Computed values

* gaseous Ni(NH3)⁺, cation of: amminenickel: ωB97M-V//ωB97X-D3(BJ) ground-state 2S + 1 value 2
* the reaction Mo(CH2CHCH2)Cp(CO)2(g) + 3 CH3CH2OH(g) → Mo(s) + 8/3 CH3CHCH2(g) + 3 CH3CHO(g) + 2 CO(g): optB88-vdW//rev-vdW-DF2 (remark: this method missed its lab check, putting depositions too far uphill) electronic reaction energy ΔE_r 3.03 eV, thermodynamic driving force as ΔG of reaction at 200 °C, each gas at 1 bar -0.47 eV, thermodynamic driving force as ΔG of reaction at 300 °C, each gas at 1 bar -1.11 eV, thermodynamic driving force as ΔG of reaction at 400 °C, each gas at 1 bar -1.75 eV
* α-In2Se3 homobilayer (both tetrahedrally coordinated sides at the interface) switching from AcBbA BcCaB to AcBbA CaAbC by interlayer sliding, biaxially strained by +4%, stacking written from the bottom layer up, anion sites capitalized: rev-vdW-DF2 (remark: not checked against measurements; sensitive to the choice of valence shells) Frenkel-Kontorova shear soliton energy 0.639 eV/nm, E_DW (tensile wall, FK model) 1.141 eV/nm, Frenkel–Kontorova soliton width for a tensile wall 5.05 nm
* C14 MoBe2 (space group P63/mmc): r2SCAN unit-cell parameter a 4.438 Å, c lattice constant 7.290 Å; vs measured: a = 4.433, c = 7.341 Å (MgZn2 type)